Simulation summary

When 10^19.5 cm⁻³ Nb-doped WS2 from growth at 700 °C and anion share 0.8 is calculated with VASP (PBEsol) (remark: an upper limit), the log₁₀(compensating charge density/cm⁻³) is 12.
When 10^19.3 cm⁻³ Tl-doped SnSe from growth at 300 °C and anion share 1 is calculated with VASP (PBEsol) (remark: an upper limit), the log₁₀(compensating charge density/cm⁻³) is 12.
When 10^19 cm⁻³ Li-doped Cu2O from growth at 630 °C and anion share 0.8 is calculated with VASP (PBEsol with hybrid band edges), the log₁₀(compensating charge density/cm⁻³) is 18.19.
We ran our DFT code (r2SCAN) on GaAs, doped with 10^17.5 cm⁻³ Cd, grown at 675 °C with anion share 0.4 (remark: an upper limit) and found that its log₁₀(compensating charge density/cm⁻³) is 12.
We ran VASP (PBEsol with hybrid band edges) on B-doped diamond (C) with a dopant concentration of 10^19.4 cm⁻³, annealed at 575 °C after growth at 1700 °C and a hydrogen pressure of 10^−3 bar (remark: hydrogen from H2 or its compound with the anion, whichever gives it the lower chemical potential; an upper limit) and found that its log₁₀(compensating charge density/cm⁻³) is 12.
When a crystal of GaSb with zinc doping of 10^19.26 per cm³, thermally annealed at 350 °C following 400 °C growth at anion share 0.55 under hydrogen at 10^−4 bar is calculated with our DFT code (r2SCAN) (remark: an upper limit), the log₁₀(compensating charge density/cm⁻³) is 12.
We ran HSE (33% exact exchange) defect energies in mass action on SnS, doped with 10^18.6 cm⁻³ Na, grown at 290 °C with anion share 1 (remark: an upper limit) and found that its log₁₀(compensating charge density/cm⁻³) is 12.
When SnS with 10% SnSe, doped with 10^18.55 cm⁻³ Na, grown at 400 °C with anion share 1 and 10^−1.5 bar of hydrogen, annealed at 400 °C is calculated with our DFT code (r2SCAN) (remark: hydrogen from H2 or its compound with the anion, whichever gives it the lower chemical potential; an upper limit), the log₁₀(compensating charge density/cm⁻³) is 12.
We ran HSE (33% exact exchange) defect energies in mass action on a crystal of ZnTe with arsenic doping of 10^18.2 per cm³, thermally annealed at 250 °C following 500 °C growth at anion share 0.51 under hydrogen at 10^−1 bar (remark: an upper limit) and found that its log₁₀(compensating charge density/cm⁻³) is 12.
When germanium (dopant: gallium, concentration: 10^19.7 atoms/cm³, growth temperature: 800 °C) is calculated with VASP (PBEsol with hybrid band edges) (remark: an upper limit), the log₁₀(compensating charge density/cm⁻³) is 12.
We ran VASP (PBEsol) on GaAs doped to 10^16.4 cm⁻³ with carbon and heat-treated at 400 °C following growth at 600 °C in 10^−1 bar of hydrogen with the anion chemical potential a fraction 0.2 of the way from the anion-poor to the anion-rich limit (remark: an upper limit) and found that its log₁₀(compensating charge density/cm⁻³) is 12.
When GaSb–AlSb alloy (10% AlSb) doped with Cd to 10^19 cm⁻³ and grown at 525 °C at anion share 0.45 is calculated with our DFT code (r2SCAN) (remark: an upper limit), the log₁₀(compensating charge density/cm⁻³) is 12.
We ran our DFT code (r2SCAN) on 10^16.7 cm⁻³ Cu-doped ZnTe from growth at 420 °C and anion share 0.9 (remark: an upper limit) and found that its log₁₀(compensating charge density/cm⁻³) is 12.
We ran VASP (PBEsol) on a crystal of WSe2 with niobium doping of 10^17.1 per cm³, thermally annealed at 425 °C following 600 °C growth at anion share 0.3 under hydrogen at 10^−3.5 bar (remark: an upper limit) and found that its log₁₀(compensating charge density/cm⁻³) is 12.
When boron-doped silicon with a dopant concentration of 10^19.88 cm⁻³, grown at 900 °C under a hydrogen partial pressure of 10^−2.5 bar and subsequently annealed at 400 °C is calculated with HSE (25% exact exchange in Si, 33% in Ge) defect energies in mass action (remark: an upper limit), the log₁₀(compensating charge density/cm⁻³) is 12.
We ran our DFT code (r2SCAN) on a 4H-SiC crystal grown at 1200 °C (anion share 1) with B incorporated at 10^15.4 cm⁻³ (remark: an upper limit) and found that its log₁₀(compensating charge density/cm⁻³) is 12.
When 10^19.5 cm⁻³ Nb-doped MoS2 from growth at 1100 °C and anion share 1 is calculated with our DFT code (r2SCAN) (remark: an upper limit), the log₁₀(compensating charge density/cm⁻³) is 12.
We ran HSE (33% exact exchange) defect energies in mass action on GaAs, doped with 10^17 cm⁻³ Zn, grown at 1000 °C with anion share 0.37 and 10^−4 bar of hydrogen, annealed at 600 °C (remark: an upper limit) and found that its log₁₀(compensating charge density/cm⁻³) is 12.
When a crystal of CuI with zinc doping of 10^15 per cm³, thermally annealed at 200 °C following 225 °C growth at anion share 0.85 under hydrogen at 10^−3 bar is calculated with HSE (33% exact exchange) defect energies with mass action (remark: hydrogen from H2 or its compound with the anion, whichever gives it the lower chemical potential; an upper limit), the log₁₀(compensating charge density/cm⁻³) is 12.
We ran our DFT code (r2SCAN) on C-doped GaAs–5% GaP (doping level 10^16 cm⁻³) annealed at 500 °C after growth at 800 °C in 10^−2 bar of hydrogen at anion share 0.2 (remark: an upper limit) and found that its log₁₀(compensating charge density/cm⁻³) is 12.
When GaAs–AlAs alloy (32% AlAs) doped with Be to 10^17.4 cm⁻³ and grown at 700 °C at anion share 0.5 is calculated with our DFT code (r2SCAN) (remark: an upper limit), the log₁₀(compensating charge density/cm⁻³) is 12.